Calculated properties

r2SCAN meta-GGA gives a (010)-oriented surface of Na2O4SiZn (Pc) (remark: on (010), C next to Zn, H to O) a dissociative chemisorption energy of CH4 with fragments on neighbouring sites at the r²SCAN level of 0.35 eV.

r2SCAN meta-GGA predicts that a (0001)-oriented surface of Co-Ni-Ir-Cu compound Co4Ni4IrCu3 (P-3m1) (remark: on (0001), C next to Ir, H to Cu and Ir) has a dissociative chemisorption energy of CH4 with fragments on neighbouring sites at the r²SCAN level of 0.01 eV.

r2SCAN meta-GGA predicts that a (131)-oriented surface of SmCoGe2 (samarium cobalt germanide) (Cmcm) (remark: on (131), nearest to Co) has a dissociative chemisorption energy of CH4 with fragments on neighbouring sites at the r²SCAN level of -0.05 eV.

r2SCAN meta-GGA gives a (112)-oriented surface of ordered NbHg0.5Zn2.5 (P4/mmm) (remark: on (112), C next to Nb, H to Nb and Zn) a dissociative chemisorption energy of CH4 with fragments on neighbouring sites at the r²SCAN level of -0.34 eV.

r2SCAN meta-GGA gives the (103) surface of LaNiIrGa2 (P4/nmm) (remark: on (103), next to Ir and La) a dissociative chemisorption energy of CH4 with fragments on neighbouring sites at the r²SCAN level of -0.27 eV.

r2SCAN meta-GGA gives a (101)-oriented surface of YRh2As (yttrium rhodium arsenide) (Pnma) (remark: on (101), next to Rh and Y) a dissociative chemisorption energy of CH4 with fragments on neighbouring sites at the r²SCAN level of -0.09 eV.

r2SCAN meta-GGA predicts that the (001) surface of LaTh (P4/mmm) (remark: on the La side of (001), C next to La, H to La and Th) has a dissociative chemisorption energy of CH4 with fragments on neighbouring sites at the r²SCAN level of -0.56 eV.

r2SCAN meta-GGA predicts that a (11-20)-oriented surface of Sr11Ta3O18 (strontium tantalum oxide) (P-3) (remark: on (11−20), C next to Sr, H to O) has a dissociative chemisorption energy of CH4 with fragments on neighbouring sites at the r²SCAN level of 0.47 eV.

r2SCAN meta-GGA predicts that a (001)-oriented surface of LuIr4B4 (lutetium iridium boride) (P4_2/nmc) (remark: on the Lu side of (001), nearest to Ir and Lu) has a dissociative chemisorption energy of CH4 with fragments on neighbouring sites at the r²SCAN level of 0.13 eV.

r2SCAN meta-GGA gives the (100) surface of Y2Ir2Zn (Immm) (remark: on (100), C next to Y, H to Ir) a dissociative chemisorption energy of CH4 with fragments on neighbouring sites at the r²SCAN level of -0.47 eV.

r2SCAN meta-GGA gives a (111)-oriented surface of Er-Cu-Ag compound ErCu4Ag (F-43m) (remark: on the Er side of (111), nearest to Cu and Er) a dissociative chemisorption energy of CH4 with fragments on neighbouring sites at the r²SCAN level of 0.18 eV.

r2SCAN meta-GGA predicts that a (104)-oriented surface of Ca3Zr5O13 (calcium zirconium oxide) (P-1) (remark: on (104), C next to Ca, H to O) has a dissociative chemisorption energy of CH4 with fragments on neighbouring sites at the r²SCAN level of 0.81 eV.

r2SCAN meta-GGA predicts that a (001)-oriented surface of Ni-Rh-Zn-Ga compound Ni6RhZn3Ga2 (P1) (remark: on the NiRhZn2 side of (001), C next to Rh, H to Ni and Rh) has a dissociative chemisorption energy of CH4 with fragments on neighbouring sites at the r²SCAN level of 0.07 eV.

r2SCAN meta-GGA predicts that a (101)-oriented surface of Sr3TiO5 (strontium titanium oxide) (P4/ncc) (remark: on (101), C next to Sr, H to O) has a dissociative chemisorption energy of CH4 with fragments on neighbouring sites at the r²SCAN level of -0.40 eV.

r2SCAN meta-GGA predicts that the (010) surface of MgTiN2 (Pnma) (remark: on (010), C next to Ti, H to N) has a dissociative chemisorption energy of CH4 with fragments on neighbouring sites at the r²SCAN level of 0.95 eV.

r2SCAN meta-GGA predicts that the (110) surface of ZrCu5 (F-43m) (remark: on (110), nearest to Cu) has a dissociative chemisorption energy of CH4 with fragments on neighbouring sites at the r²SCAN level of -0.72 eV.